Simulation summary

Q: What does r2SCAN+rVV10 give for Pnma Sr3SiO(010) on P21/c TaON(100)?
A: The work of separation is 1.91 J/m², the shortest distance across is 1.97 Å and the interface dipole is -2.74 eV.

Q: What does r2SCAN+rVV10 give for a VN (100) [Fm-3m]/Cs₂TeCl₆ (100) [Fm-3m] junction (remark: this method failed a lab check: work of separation)?
A: The work of separation is 0.227 J/m².

Task: estimate the r2SCAN+rVV10 result for a VIr₃ (100) [Pm-3m]/CrB (010) [Cmcm] junction.
Answer: work of separation 6.07 J/m², shortest distance across 1.96 Å and contact potential 0.127 eV

Q: What does r2SCAN+rVV10 give for a Zr₅Al₃C (10-10) [P6₃/mcm]/InGaO₃ (0001) [P6₃/mmc] junction (remark: this method failed a lab check: work of separation)?
A: The work of separation is 3.34 J/m².

Task: estimate the r2SCAN+rVV10 result for Fm-3m NdSb(100) on Fm-3m LaS(100).
Answer: work of separation 0.903 J/m², shortest distance across 3.21 Å and contact potential 2.00 eV

Task: estimate the r2SCAN+rVV10 result for a Si₃N₄ (10-10) [P6₃/m]/MgO (100) [Fm-3m] junction.
Answer: work of separation 2.10 J/m², shortest distance across 1.69 Å and interface dipole 3.91 eV

Q: What does r2SCAN+rVV10 give for a LaOF (100) [P4/nmm]/Mg₂Si (111) [Fm-3m] junction?
A: The work of separation is 1.14 J/m², the shortest distance across is 2.00 Å and the interface dipole is -1.81 eV.

Q: What does r2SCAN+rVV10 give for a NaScO₂ (0001) [R-3m]/TiO₂ (101) [P4₂/mnm] junction?
A: The work of separation is 0.434 J/m², the shortest distance across is 2.35 Å and the interface dipole is -2.64 eV.

Task: estimate the r2SCAN+rVV10 result for I4/mmm HfH2(101) on P63mc ZnO(11-20) (remark: this method failed a lab check: work of separation).
Answer: work of separation 1.87 J/m²

Q: What does r2SCAN+rVV10 give for an YPt₃ (100) [Pm-3m]/Cu₃TaTe₄ (100) [P-43m] junction (remark: this method failed a lab check: work of separation)?
A: The work of separation is 1.98 J/m².

Task: estimate the r2SCAN+rVV10 result for a Ti₆O (10-10) [P-31c]/TaN (100) [Fm-3m] junction.
Answer: work of separation 3.66 J/m², shortest distance across 2.02 Å and contact potential 0.201 eV

Task: estimate the r2SCAN+rVV10 result for a SrSn (010) [Cmcm]/Ru (10-10) [P6₃/mmc] junction.
Answer: work of separation 2.15 J/m², shortest distance across 2.75 Å and contact potential -2.75 eV

Q: What does r2SCAN+rVV10 give for a Li (111) [Im-3m]/K (111) [Im-3m] junction?
A: The work of separation is 0.485 J/m², the shortest distance across is 3.64 Å and the contact potential is 0.644 eV.

Q: What does r2SCAN+rVV10 give for a SrGa₄ (101) [I4/mmm]/Ta₂N (11-2-1) [P-31m] junction?
A: The work of separation is 2.63 J/m², the shortest distance across is 2.64 Å and the contact potential is 0.141 eV.

Task: estimate the r2SCAN+rVV10 result for a Cu₃TaSe₄ (110) [P-43m]/RbLaO₂ (10-14) [R-3m] junction.
Answer: work of separation 0.881 J/m², shortest distance across 1.81 Å and interface dipole 1.57 eV

Q: What does r2SCAN+rVV10 give for a Ti₃AlC (111) [Pm-3m]/Ti₂AlN (0001) [P6₃/mmc] junction?
A: The work of separation is 5.84 J/m², the shortest distance across is 2.12 Å and the contact potential is 0.469 eV.